## Cu2ZrIn (P6_3/mmc, no. 194)
r²SCAN results
formation enthalpy: -0.3 eV atom⁻¹

## EuPtSb (Pnma)
r²SCAN results
formation enthalpy: -1.1 eV atom⁻¹

## Ir3Te8 (R-3)
r2SCAN+rVV10 results
formation enthalpy: -0.3 eV atom⁻¹

## CuTcCl6 (C2/m)
r2SCAN+U+rVV10 results
formation enthalpy: -0.9 eV atom⁻¹

## Ti3Rh2Zn (P-3m1, no. 164)
r²SCAN results
formation enthalpy: -0.6 eV atom⁻¹

## SbH4PO4F6 (C2/c, no. 15)
r2SCAN+rVV10 results
formation enthalpy: -2.0 eV atom⁻¹

## AgZnScCl6 (P-31c, no. 163)
r²SCAN results
formation enthalpy: -1.7 eV atom⁻¹

## Zr2CuGa2 (C2/m, no. 12)
r²SCAN results
formation enthalpy: -0.6 eV atom⁻¹

## Ag2ScAlO4 (P-3m1)
r²SCAN results
formation enthalpy: -2.3 eV atom⁻¹

## Ti2AuAl3 (P6_3/mmc, no. 194)
r²SCAN results
formation enthalpy: -0.5 eV atom⁻¹

## CuAuI2 (Pm)
r2SCAN+rVV10 results
formation enthalpy: 0.0 eV atom⁻¹

## Y2InC (P6_3/mmc, no. 194)
r²SCAN results
formation enthalpy: -0.5 eV atom⁻¹

## NbMn4Ru (F-43m, no. 216)
r²SCAN results
formation enthalpy: 0.0 eV atom⁻¹

## Fe3In2S2 (R-3m)
r²SCAN results
formation enthalpy: -0.3 eV atom⁻¹

## Mg6ZrS8 (Fm-3m, no. 225)
r²SCAN results
formation enthalpy: -1.7 eV atom⁻¹

## RbBaPaO4 (I4mm, no. 107)
r²SCAN results
formation enthalpy: -3.2 eV atom⁻¹

## Ba4TiP4 (P-43n, no. 218)
r2SCAN+rVV10 results
formation enthalpy: -1.3 eV atom⁻¹

## C20H17NO (P-1, no. 2)
r2SCAN+rVV10 results
formation enthalpy: -0.1 eV atom⁻¹

## C22H28Br2N4O2PtS2 (P-1)
r2SCAN+rVV10 results
formation enthalpy: -0.2 eV atom⁻¹

## Pt2HfO6 (P-31m, no. 162)
r²SCAN results
formation enthalpy: -1.6 eV atom⁻¹

## Ba2MgB2S6 (C2/m, no. 12)
r²SCAN results
formation enthalpy: -1.5 eV atom⁻¹

## Ca2CeS4 (Pbam, no. 55)
r²SCAN results
formation enthalpy: -2.2 eV atom⁻¹

## Cs2PbTa2O7 (Imm2, no. 44)
r²SCAN results
formation enthalpy: -2.6 eV atom⁻¹

## Mn8Ru (I4/mmm, no. 139)
r²SCAN results
formation enthalpy: -0.1 eV atom⁻¹

## LiCuP3O9 (P-1, no. 2)
r2SCAN+U results
formation enthalpy: -2.2 eV atom⁻¹

## RbKFeBr4 (P-1, no. 2)
r2SCAN+U+rVV10 results
formation enthalpy: -1.5 eV atom⁻¹

## YCoGa4 (Cmcm, no. 63)
r²SCAN results
formation enthalpy: -0.5 eV atom⁻¹

## CaCuIn3 (I4mm, no. 107)
r²SCAN results
formation enthalpy: -0.3 eV atom⁻¹

## C4H10Cl2N2NiO2 (P2_1/c, no. 14)
r2SCAN+rVV10 results
formation enthalpy: -0.5 eV atom⁻¹

## InGa2CrS6 (C2/c, no. 15)
r²SCAN results
formation enthalpy: -0.8 eV atom⁻¹

## CsRb2AgS2 (Pnnm)
r2SCAN+rVV10 results
formation enthalpy: -1.0 eV atom⁻¹

## Ca2Cu3O5 (Immm, no. 71)
r2SCAN+U results
formation enthalpy: -1.8 eV atom⁻¹